Simulation summary

Compound; Symmetry; Theory; Result
Nb₄Ta₃Ti; P4/mmm; DFT-PBEsol; volume 17 A^3/atom
CoTi₅; P4/mmm; revTPSS; "mean density of states in a window of roughly ±0.2 eV centred on E_F 1.199 states/eV per atom; near-E_F spin polarization -0.48 %; largest local spin magnetic moment μ_spin 0.741 μB"